| compound | space group | case | theory | remark | result |
|---|---|---|---|---|---|
| Cu2 La2 O2 S1 Te1 | P4mm | oxygen vacancy (V<sub>O</sub>) | DD-RSH-CAM | further charges may be stable | transition level above valence band (+2/+1) 0.73 eV; transition level below conduction band (+2/+1) 1.86 eV; transition level above valence band (+1/0) 1.73 eV; transition level below conduction band (+1/0) 0.85 eV |
| chalcopyrite zinc silicon phosphide | I-42d | phosphorus vacancy (V<sub>P</sub>) | DD-RSH-CAM | - | transition level above valence band (+1/0) 0.95 eV; transition level below conduction band (+1/0) 1.08 eV; transition level above valence band (0/-1) 1.12 eV; transition level below conduction band (0/-1) 0.91 eV |
| ordered Hf<sub>0.5</sub>Zr<sub>0.5</sub>O<sub>2</sub> | Pc | aluminum–strontium complex (Al<sub>Zr</sub>–Sr<sub>Hf</sub>), an ordered alloy | DFT-r2SCAN | the host may rearrange around Al_Zr–Sr_Hf(0); the host may rearrange around Al_Zr–Sr_Hf(-1) | transition level above valence band (0/-1) 0.61 eV |
| Ge1 Nb1 Rh1 | F-43m | phosphorus-for-germanium substitution (P<sub>Ge</sub>) | r2SCAN with HSE06 band edges | further charges may be stable | transition level above valence band (+1/0) 1.34 eV; transition level below conduction band (+1/0) 0.00 eV |
| gallium(III) sulfide | Imm2 | sulfur self-interstitial (S<sub>i</sub>) | r2SCAN with HSE06 band edges | further charges may be stable | transition level above valence band (0/-2) 2.21 eV; transition level below conduction band (0/-2) 0.37 eV |
| stillwellite-type barium borophosphate | - | beryllium-for-boron substitution (Be<sub>B</sub>) | r2SCAN with HSE06 band edges | further charges may be stable | transition level above valence band (0/-1) 1.74 eV; transition level below conduction band (0/-1) 5.79 eV |
| Be5Te3Se2 | I-4m2 | I on Te's site, site 4f at 0 0.5 0.64 | DFT-HSE06 | - | transition level above valence band (+1/-1) 2.26 eV; transition level below conduction band (+1/-1) 0.40 eV |
| wolframite-type scandium tantalate | - | fluorine-for-oxygen substitution (F<sub>O</sub>), site 4g at 0.24 0.12 0.59 | r2SCAN with HSE06 band edges | - | transition level above valence band (+1/0) 4.67 eV; transition level below conduction band (+1/0) 1.13 eV |
| ordered Hg<sub>0.25</sub>Cd<sub>0.75</sub>Se | P-43m | selenium on the mercury site (Se<sub>Hg</sub>) | DFT-HSE06 | - | transition level above valence band (+2/+1) 0.19 eV; transition level below conduction band (+2/+1) 0.88 eV; transition level above valence band (+1/0) 0.39 eV; transition level below conduction band (+1/0) 0.67 eV |
| chalcopyrite AgAlSe2 | I-42d | interstitial Se | DFT-HSE06 | - | transition level above valence band (+1/0) 0.30 eV; transition level below conduction band (+1/0) 2.00 eV; transition level above valence band (0/-2) 2.17 eV; transition level below conduction band (0/-2) 0.14 eV |
| galena (lead(II) sulfide) | - | gadolinium-for-lead substitution (Gd<sub>Pb</sub>) | DFT-HSE06 | further charges may be stable; 4f levels left out | transition level above valence band (+1/0) 0.81 eV; transition level below conduction band (+1/0) 0.00 eV |
| Bi1 Ga1 O6 Te1 | P312 | fluorine-for-oxygen substitution (F<sub>O</sub>) | r2SCAN with HSE06 band edges | - | transition level above valence band (+1/-1) 2.19 eV; transition level below conduction band (+1/-1) 1.39 eV |